formula; symmetry; case; theory; remark; result
the gas-phase dissociative electron attachment e⁻ + SnF3I → SnF3⁻ + I; -; -; r2SCAN-D4//ωB97X-D3(BJ); not checked against measurements; minimum energy thermochemically required for the reaction at 0 K -1.56 eV
SiOCH, modeled as methylated amorphous SiO2 with 2.8 Si-CH3 and 1.4 OH per nm²; -; "reaction [C4H12NSi]* + Ru(C6H6)(chd) → [C4H12NSi]Ru(C6H6)* + chd (Ru(C6H6)(chd) = (benzene)(1,3-cyclohexadiene)ruthenium) at a full inhibitor layer of bis(dimethylamino)dimethylsilane (bound by SiMe2(NMe2)2 + H* → SiC4H12N* + C2H7N; 0.7 per nm²), 1.45 nm² surface unit cell, gas-phase pressure of 10 Pa"; transition-state theory on ωB97M-V//r2SCAN+rVV10; "not checked against measurements; from a constrained structure, not a true saddle; one patch of a glass that a learned potential made; the products lie above the transition state; the slab may have a lower form; with estimated vibrations"; log10 of the rate constant from the adsorbed state in s⁻¹ at 250 °C -11.4
bare (110)-oriented molybdenum surface; -; "surface Mo atom (bonded to 10 Mo, and to 2 Cl and W of the adsorbate; 0.3 Å above the adsorbate-free surface's top heavy atom; one of 2 alike) beside reacted WCl5 (split into ClW (on Mo) and 4 × Cl (on Mo)), 0.89 nm⁻² coverage"; r2SCAN on r2SCAN+rVV10 geometries; other products may be lower; "Bader charge on Mo in the ground state 0.38 e; Bader charge on Mo in the core-hole state, including the charge of the hole -0.07 e"
the gas-phase ion-pair formation e⁻ + WI2 → WI⁺ + I⁻ + e⁻; -; -; r2SCAN-D4//ωB97X-D3(BJ); not checked against measurements; minimum energy thermochemically required for the reaction at 0 K 7.84 eV
Ti-doped polar orthorhombic Hf0.5Zr0.5O2 (Pca2₁) with Ti on 6.25% of cation sites; -; biaxially strained (-2%) (001) film, single Hf15Zr15Ti2O64 SQS, coherent polarization reversal through the tetragonal structure; r2SCAN+rVV10; -; "average anion displacement during polarization switching, measured against the cations 0.609 Å; anion effective charge Z_eff averaged over its displacement -2.04 e"
carbon (C); Fd-3m; Bi at a substitutional site (BiC), defect charge of +1; PBEsol (partly with r2SCAN force constants) + T-matrix; "not checked against measurements; from a small supercell, whose images affect the defect strongly"; resonance frequency for phonon scattering 4.8 THz
amorphous HfO2 with 6.7×10¹⁴ OH/cm²; -; "reaction [C6H13S]* + Hf(NMe2)4 → NMe2* + [C6H13S]Hf(NMe2)3 (Hf(NMe2)4 = tetrakis(dimethylamido)hafnium) at a full inhibitor layer of hexanethiol (bound by HexSH + OH* → C6H13S* + H2O; 4.2 per nm²), less one molecule per cell,, in-plane cell area 1.19 nm²"; r2SCAN+rVV10; "not checked against measurements; one patch of a glass that a learned potential made; the separated products may be too high"; overall energy change of reaction from isolated reactants to isolated products 0.06 eV
Si + Te system (two neutral atoms in free space); -; lowest-energy electronic solution found, vs. two non-interacting atoms; scalar-relativistic MP2; not checked against measurements; "interaction potential at an internuclear distance of 0.6 Å 807.0 eV; interaction potential at an internuclear distance of 0.7 Å 492.7 eV; interaction potential at an internuclear distance of 0.8 Å 300.4 eV; interaction potential at an internuclear distance of 0.9 Å 188.3 eV; interaction potential at an internuclear distance of 1 Å 122.3 eV; interaction potential at an internuclear distance of 1.1 Å 81.58 eV"
interstitial hydrogen in amorphous indium gallium zinc oxide (In:Ga:Zn = 3:1:2); -; structure 5, 168 atoms per cell; HISS + transition-state theory with r2SCAN prefactors; "a learned potential made the glass; the activation energy is too high, to judge by measurements"; "log10 of the defect diffusion coefficient in cm²/s for charge state +1 at 100 °C -17.5; log10 of the defect diffusion coefficient in cm²/s for charge state +1 at 200 °C -14.1; log10 of the defect diffusion coefficient in cm²/s for charge state +1 at 300 °C -11.9; log10 of the defect diffusion coefficient in cm²/s for charge state +1 at 400 °C -10.3"
CF adsorbed on Ru(0001) precovered with 1 ML H in fcc hollows; -; undissociated, 0.99 molecules/nm²; r2SCAN+rVV10; "at best metastable, as a reacted form is lower in r2SCAN+rVV10; a bond of the surface opens"; "net QTAIM charge of the adsorbate -0.42 e; Φ(with adsorbate) − Φ(without adsorbate) 0.05 eV; size of the Hirshfeld-partitioned spin moment on the adsorbed species 0.00 μB"
non-crystalline Si3N4 with 4.3 surface NH2 and 4.3 surface NH per square nanometer; -; "reaction N-H* + MoCl5 → N-MoCl4* + HCl at a full inhibitor layer of butylamine (bound by BuNH2 → C4H11N*; 1.7 per nm²), in-plane cell area 1.16 nm²"; rev-vdW-DF2//r2SCAN+rVV10; "not checked against measurements; its edge-sharing tetrahedra may be unusually reactive; one patch of a glass that a learned potential made; the slab has a lower form"; reaction energy to the adsorbed products, relative to the separated reactants -1.69 eV
the reaction CCHCHCO* → CHCHC* + CO* on Ir(211); -; -; RPBE//rev-vdW-DF2; -; reaction barrier measured from the adsorbed reactant 0.43 eV
boron nitride (BN); F-43m; N vacancy (VN), charge +2, spin 1/2, about Td symmetry, nucleus: N with 4 B at 1.49 to 1.61 Å, 1.49 Å from the atom with the most spin, mean of 12 alike; PBEsol on HSE06 geometries; -; "isotropic hyperfine parameter A_iso of ¹⁴N -0.61 MHz; ¹⁴N anisotropic hyperfine constant b (A∥ = a + 2b) 0.97 MHz; ¹⁴N NQCC -0.52 MHz; Voronoi spin population of the atom 0.014 electrons"
regular network O atom close to the interface of amorphous HfO2 on amorphous InGaZn4O7; -; 2.0 Å into the amorphous InGaZn4O7 from interface 2, total charge +1, reaction: O-H → H on another O, sought towards the channel's middle; r²SCAN; "one path at one site in one model; the reactants have a lower arrangement; only H's modes are counted; not checked against measurements"; "zero-point energy correction to the forward activation energy, with hydrogen -0.137 eV; zero-point vibrational energy (ZPVE) correction to the forward barrier height, deuterium case -0.097 eV; zero-point contribution to the barrier of the back reaction with hydrogen -0.138 eV; change in reverse barrier height due to zero-point energy, D case -0.097 eV; change in reaction energy due to zero-point energy, for hydrogen 0.001 eV; ΔZPE of reaction for D 0.001 eV"
TaPd2; Immm; r2SCAN structure, axes a < b < c; GGA-PBEsol; -; "(ρ₀λ)_a, constant mean free path 6.99 ×10⁻¹⁶ Ω m²; (ρ₀λ)_b, constant mean free path 8.06 ×10⁻¹⁶ Ω m²; ρλ along the c axis at constant λ 19.6 ×10⁻¹⁶ Ω m²; resistivity-mean free path product ρλ in the constant-λ approximation (from the orientationally averaged conductivity) 9.43 ×10⁻¹⁶ Ω m²"
CH3CH(CH3)CH3 adsorbed on Al/Rh-terminated RhAl(110); -; -; rev-vdW-DF2; -; "C–C bond distance in the adsorbate 1.52 Å; r(C–H) within the adsorbate 1.14 Å"
initially bare α-Al2O3(0001), after replacing 0.7 O per nm² by 2 Br each; -; reaction O(surface) + 2 HBr(g) → 2 Br(surface) + H2O(g), 1.37 nm² cell; r2SCAN+rVV10; not checked against measurements; mean energy change of the reaction on going from zero to this coverage -1.66 eV
tetragonal (P42/nmc) phase of HfO2 doped with La on 18.8% of cation sites, with 4.69% of the O sites vacant for charge compensation; -; zero stress, one Hf26La6O61 special quasirandom structure (SQS); GGA-PBEsol; "the same calculation in r2SCAN+rVV10 missed its lab check; the polar phase is strongly distorted; the tetragonal cell is distorted, and is tetragonal only on average"; E − E_Pca2_1 -43.4 meV per formula unit
slab model of the monoclinic Hf0.5Zr0.5O2 (-111) surface (P21/c, free-standing, 5 cation layers); -; cations ordered in alternating Hf and Zr planes, 5 H2O per surface, in-plane cell area 44 Å²; r2SCAN+rVV10; "not checked against measurements; some molecules are loosely bound and turn easily; sensitive to the arrangement of H"; "mean M–(μ_3-O) bond distance on the face with the higher vacuum energy level 2.13 Å; mean Bader charge on O atoms coordinated to 3 cations on the higher-vacuum-level face -1.32 e; mean M–(μ_4-O) bond distance on the face with the higher vacuum energy level 2.19 Å; mean Bader charge on O atoms coordinated to 4 cations on the higher-vacuum-level face -1.35 e; average bond length d of OH with 1 cation neighbor on the higher-vacuum-level side 2.13 Å; average net Bader charge of OH with 1 cation neighbor at the higher-vacuum-level surface -0.68 e"
SiI2* → SiI* + I* on the Si-terminated NbSi2(10-12) surface; -; -; harmonic transition-state theory on r2SCAN+rVV10//rev-vdW-DF2; "the same calculation in rev-vdW-DF2 missed its lab check on barriers; the surface itself rearranges"; "log10(kf/s⁻¹) at 200 °C 9.7; log10(kf/s⁻¹) at 300 °C 10.2; log10(kf/s⁻¹) at 400 °C 10.6"
TiN(111) covered by 2/3 ML O + 1/3 ML OH, both on the N sites that continue the bulk lattice; -; "Cl atom (bonded to Ti; one of 4 alike) of intact adsorbed TiCl4, 1.08 nm⁻² coverage"; r2SCAN ΔSCF on r2SCAN+rVV10 geometries; "not checked against measurements; an idealized termination"; "Cl 2p3/2 core-level shift (CLS) from Cl bound to Ti in gas-phase TiCl4 after conversion to the vacuum scale by adding the adsorbate-free surface's work function -4.63 eV; initial-state part of BE(Cl 2p3/2) + Φ(adsorbate-free surface) − BE(2p3/2 of Ti-bonded Cl in TiCl4 gas) -2.54 eV; final-state contribution to the Cl 2p3/2 core-level shift relative to Cl bonded to Ti in gas-phase TiCl4, with the work function of the adsorbate-free surface added -2.09 eV"
amorphous Ta2O5 with 4.7×10¹⁴ OH/cm²; -; reaction O-H* + MoO2Br2 → O-MoOBr2(OH)*, 1.27 nm² surface unit cell, gas-phase pressure of 10 Pa; transition-state theory on ωB97M-V//r2SCAN+rVV10; "r2SCAN+rVV10 missed its lab check on sticking probabilities; a higher saddle may lie on the way; includes a surface proton's move; one patch of a glass that a learned potential made; other bonds change too; the slab has a lower form; with estimated vibrations"; log10 of the rate constant from the adsorbed state in s⁻¹ at 250 °C 9.9
gaseous PMe2(NCO); -; name: (isocyanato)dimethylphosphine; CCSD(T)//ωB97X-D3(BJ); not checked against measurements; "IP_vert 9.01 eV; adiabatic IP 8.28 eV"
low-density a-InGaZnO4 (ρ = 5.24 g/cm³); -; "O atom (bonded to 1 In and 2 Ga; 2.80 Å from the defect) at an O vacancy holding two H (charge +2; as one H on metal and a hydroxyl; the missing O was bonded to 2 Ga and 1 Zn; nearest metals Ga at 1.9 Å, Ga at 1.9 Å, Zn at 2.6 Å, In at 3.6 Å and Ga at 3.8 Å)"; HSE06 on r2SCAN geometries; "such values missed their lab check; a learned potential made the glass"; nuclear quadrupole coupling constant C_Q of ¹⁷O 3.62 MHz